Calculated properties

According to DFT (r2SCAN), Hf9Ta7N24 (P-1) has a K0 of 256 GPa.
At the r²SCAN+rVV10 level, Cs2RbAl2AsSe3 (Pmn21, No. 31) shows a K0 of 23 GPa.